Calculated properties

Crystal, Symmetry, System, Method, Remark, Result
orthorhombic Zr₃SiO₈, "Cmmm, no. 65", "substitutional Sb on the Zr site (site 2 of 2), 1 in 6", optB88-vdW, doubtful, net μ_spin per cell 0.333 μB; highest spin moment of any atom 0.080 μB
hexagonal Ni₃Zn₂O₈, "P6₃mc, no. 186", "neutral Zn interstitial, 26-atom cell", PBEsol+U, -, net μ_spin per cell 2 μB; highest spin moment of any atom 0.853 μB
O3-KCrS₂, -, "neutral S interstitial, 28-atom cell", optB88-vdW, -, net μ_spin per cell 21 μB; highest spin moment of any atom 2.942 μB
trigonal Hf₃SSe₅, "P3m1, no. 156", "neutral interstitial H, 36-atom cell", r²SCAN+rVV10, "doubtful: the moment doesn't fit the electron count, so bands are partly filled on this k-mesh", net μ_spin per cell 0.771 μB; highest spin moment of any atom 0.069 μB
rhombohedral InGaAl₂O₆, "R3, no. 146", "substitutional Cd on the Al site (site 1 of 2), 1 in 8", PBE, -, net μ_spin per cell 1 μB; highest spin moment of any atom 0.123 μB
monoclinic BaS₂, "C2/c, no. 15", "substitutional As on the S site, 25% As", LDA, doubtful, net μ_spin per cell 0.129 μB; highest spin moment of any atom 0.029 μB
tetragonal B₂S₂Te, "I4₁md, no. 109", "substitutional Sb on the S site, 1 in 12", LAK, doubtful, net μ_spin per cell 0.333 μB; highest spin moment of any atom 0.062 μB
rhombohedral LiNO₃, "R-3c, no. 167", "neutral N vacancy, 40-atom cell", LDA, -, net μ_spin per cell 1 μB; highest spin moment of any atom 0.277 μB
beta-BeO, -, "substitutional Ga on the Be site, 1 in 16", PBEsol, -, net μ_spin per cell 0.968 μB; highest spin moment of any atom 0.300 μB
rhombohedral Li₁₆Nb₂N₈O, "R-3, no. 148", "neutral N vacancy (site 1 of 2), 27-atom cell", PBEsol, doubtful, net μ_spin per cell 0.927 μB
CdH2O2, P-3m1, "neutral H vacancy, 30-atom cell", rev-vdW-DF2, -, net μ_spin per cell 0.999 μB; highest spin moment of any atom 0.346 μB
WMoTe4, P-3m1, "Sc substituting for Mo, 16.7% Sc", rev-vdW-DF2, "doubtful: the moment doesn't fit the electron count, so bands are partly filled on this k-mesh", net μ_spin per cell 1.604 μB; highest spin moment of any atom 0.445 μB
LiH, Fm-3m, "Ni substituting for Li, 6.25% Ni", AM05, -, net μ_spin per cell 0.938 μB; highest spin moment of any atom 0.632 μB
rhombohedral Li₂TaNbO₆, "R3, no. 146", "substitutional Zn on the Li site (site 1 of 2), 1 in 8", PBE, doubtful, net μ_spin per cell 0.223 μB; highest spin moment of any atom 0.065 μB
orthorhombic TiPN₃, "Amm2, no. 38", "neutral N vacancy (next to 1 P), 30-atom cell", LDA, doubtful, net μ_spin per cell 0.000 μB; highest spin moment of any atom 0.000 μB
tetragonal ZrOS, P4/nmm, "As substituting for S, 1 in 8", PBE+D2, doubtful, net μ_spin per cell 0.259 μB; highest spin moment of any atom 0.059 μB
ordered Bi₂S₀.₅Se₂.₅, -, "substitutional Pb on the Bi site (site 2 of 4) in a sheet, 1 in 8", PBEsol, "doubtful: the moment doesn't fit the electron count, so bands are partly filled on this k-mesh", net μ_spin per cell 0.777 μB; highest spin moment of any atom 0.098 μB
monoclinic AuAlV₂O₇, "C2, no. 5", "substitutional W on the vanadium site, 1 in 6", revPBE, -, net μ_spin per cell 1 μB; highest spin moment of any atom 0.379 μB
monoclinic Al₅B₂P₇, "Cm, no. 8", "neutral P vacancy (next to 2 B), 28-atom cell", PBEsol+D3(BJ), doubtful, net μ_spin per cell 0.380 μB; highest spin moment of any atom 0.102 μB
Bi₃SbSe₃Te₃, -, "substitutional I on the Se site (next to 3 Bi) in a sheet, 1 in 6", r²SCAN+D4, doubtful, net μ_spin per cell 0.333 μB; highest spin moment of any atom 0.028 μB
monoclinic SnSSe, "P2₁/m, no. 11", "substitutional P on the Se site, 1 in 8", PBE+D3(BJ), "doubtful: the moment doesn't fit the electron count, so bands are partly filled on this k-mesh", net μ_spin per cell 0.702 μB; highest spin moment of any atom 0.128 μB
AlSb, F-43m, "neutral Al vacancy, 32-atom cell", PW91, doubtful, net μ_spin per cell 0.003 μB; highest spin moment of any atom 0.000 μB
monoclinic Mg₂GeSiN₄, "Pc, no. 7", "substitutional Bi on the Ge site, 1 in 4", PBE+D3, -, net μ_spin per cell 1 μB; highest spin moment of any atom 0.233 μB
monoclinic SnSiS₂Se₂, "C2, no. 5", "substitutional Al on the Si site, under +3% of biaxial strain in the (001) plane ({110} on the underlying tetragonal axes), 1 in 5", PBEsol, "doubtful: the moment doesn't fit the electron count, so bands are partly filled on this k-mesh", net μ_spin per cell 0.650 μB; highest spin moment of any atom 0.099 μB